Mg3Ga2Se6 in C2, carriers: electrons by DFT-HSE06 -> HSE06 electron effective mass along the lightest direction 0.20 m_0, effective mass m* of electrons along the axis of largest mass from the HSE06 hybrid functional 0.23 m_0, assured electron DOS mass m_de calculated with the HSE06 hybrid functional 0.20 m_0, electron Fermi-surface complexity factor calculated with the HSE06 hybrid functional 1, assured electron complexity factor (HSE06) 1, minimum vertical separation between the two lowest conduction bands near the CBM (HSE06) 1.06 eV